Formula, System, Method, Remark, Result
amorphous InGaZnO4 with 6.9 OH per nm², "inhibitor layer of (dimethylamino)trimethylsilane (bound by SiMe3(NMe2) + H* → SiC3H9* + C2H7N), 1.16 nm² cell", ωB97M-V//r²SCAN+rVV10, r2SCAN+rVV10 missed its lab check on layers' densities and losses; one patch of a glass that a learned potential made; the slab has a lower form, reaction energy per added molecule (from 0 to 0.9 per nm²) -1.09 eV; reaction energy per added molecule (from 0.9 to 1.7 per nm²) -1.03 eV; reaction energy per added molecule (from 1.7 to 2.6 per nm²) -1.02 eV; reaction energy per added molecule (from 2.6 to 3.4 per nm²) -0.71 eV; reaction energy per added molecule (from 3.4 to 4.3 per nm²) 0.47 eV
amorphous HfO2 surface bearing 6.7 OH groups per nm², "inhibitor layer of 1,2-ethanedithiol (bound by ethanedithiol + OH* → C2H5S2* + H2O), 1.19 nm² supercell", rev-vdW-DF2//r²SCAN+rVV10, r2SCAN+rVV10 missed its lab check on layers' densities and losses; one patch of a glass that a learned potential made, reaction energy per added molecule (from 0 to 0.8 per nm²) -0.18 eV; reaction energy per added molecule (from 0.8 to 1.7 per nm²) -0.12 eV; reaction energy per added molecule (from 1.7 to 2.5 per nm²) -0.46 eV
bare W(110), "ordered monolayer of the alkyne C12H5F17 (R-C≡CH → RCC* + ½ H2, R = 1H,1H,2H,2H-perfluorodecyl)", BEEF-vdW on rev-vdW-DF2 geometries, "not checked against measurements; a small difference, which magnifies errors", "reaction energy per added molecule (on going from 2.36 to 2.83 per nm², negative if favourable) -4.2 eV; reaction energy per added molecule (on going from 2.83 to 3.54 per nm², negative if favourable) -5.2 eV"
disordered RuO2 adlayer on Ru(0001) with surface OH coverage of 3.8 per nm² (model of native RuOx on Ru), "inhibitor layer of acetic acid (bound by AcOH + OH* → C2H3O2* + H2O), 1.57 nm² supercell", RPBE//r²SCAN+rVV10, r2SCAN+rVV10 missed its lab check on layers' densities and losses; its electronic state is in doubt; one patch of a glass that a learned potential made; sensitive to the site, reaction energy per added molecule (from 0 to 0.6 per nm²) -0.58 eV; reaction energy per added molecule (from 0.6 to 1.3 per nm²) -0.13 eV; reaction energy per added molecule (from 1.3 to 1.9 per nm²) 0.03 eV; reaction energy per added molecule (from 1.9 to 2.5 per nm²) 0.20 eV; reaction energy per added molecule (from 2.5 to 3.2 per nm²) 0.69 eV; reaction energy per added molecule (from 3.2 to 3.8 per nm²) 0.61 eV
amorphous TiO2 surface bearing 4.1 OH groups per nm², "inhibitor layer of acetic acid (bound by AcOH + OH* → C2H3O2* + H2O), 1.46 nm² supercell", r²SCAN+rVV10, this method missed its lab check on layers' densities and losses; one patch of a glass that a learned potential made, reaction energy per added molecule (from 0 to 0.7 per nm²) -0.78 eV; reaction energy per added molecule (from 0.7 to 1.4 per nm²) -0.39 eV; reaction energy per added molecule (from 1.4 to 2 per nm²) -0.17 eV; reaction energy per added molecule (from 2 to 2.7 per nm²) -0.20 eV; reaction energy per added molecule (from 2.7 to 3.4 per nm²) -0.12 eV; reaction energy per added molecule (from 3.4 to 4.1 per nm²) 0.03 eV
bare Cu2O(111) surface, "ordered monolayer of the alcohol C18H38O (R-OH → RO* + H*, R = octadecyl, H* on a surface anion)", BEEF-vdW on rev-vdW-DF2 geometries, "not checked against measurements; a non-stoichiometric surface may be more stable; a small difference, which magnifies errors; at one density or more, not every molecule is bonded to the surface; at one density or more, protons moved, so the layer isn't quite the equation's product; at one density or more, includes a rearrangement of the surface", "reaction energy per added molecule (on going from 3.23 to 4.84 per nm², negative if favourable) -1.5 eV"
bare TiN(100) surface, "inhibitor layer of 1,2,4-triazole (bound by triazole → C2H2N3* + ½ H2), 1.78 nm² supercell", RPBE//r²SCAN+rVV10, r2SCAN+rVV10 missed its lab check on layers' densities and losses, reaction energy per added molecule (from 3.9 to 4.5 per nm²) -0.57 eV; reaction energy per added molecule (from 4.5 to 5 per nm²) 0.48 eV; reaction energy per added molecule (from 5 to 5.6 per nm²) 0.78 eV; reaction energy per added molecule (from 5.6 to 6.2 per nm²) 3.10 eV
bare Ru(0001), "inhibitor layer of pentanenitrile (bound by BuCN → C5H8N* + ½ H2), 1.57 nm² cell", RPBE//r²SCAN+rVV10, r2SCAN+rVV10 missed its lab check on layers' densities and losses, reaction energy per added molecule (from 0 to 0.6 per nm²) 0.33 eV; reaction energy per added molecule (from 0.6 to 1.3 per nm²) 0.49 eV; reaction energy per added molecule (from 1.3 to 1.9 per nm²) 0.66 eV; reaction energy per added molecule (from 1.9 to 2.5 per nm²) 1.35 eV; reaction energy per added molecule (from 2.5 to 3.2 per nm²) 3.32 eV